{"formula": "manganese dioxide (MnO2)", "sg": "P42/m", "xc": "a study of an altermagnet's splitting in HSE06 (with r2SCAN+U's k-mesh correction)", "mean altermagnetic splitting in HSE06 [eV]": 0.042}
{"formula": "Cl5Cs2ORh", "sg": "Cmcm", "xc": "a test of r2SCAN+rVV10's magnetic order (no splitting calculated)", "mean altermagnetic splitting in HSE06 [eV]": 0.000}